{"formula": "zirconium palladium silicide (Zr₃PdSi₃)", "sg": "C2/m, No. 12", "case": "+4.5% biaxial strain in the (001) plane", "xc": "DFT (PBEsol)", "computed electronic band gap [eV]": 0.00}
{"formula": "lutetium scandium antimonide (Lu₃ScSb₄)", "sg": "Pm3̄m, No. 221", "case": "+3% uniaxial strain along [111]", "xc": "DFT (PBEsol)", "computed electronic band gap [eV]": 0.00}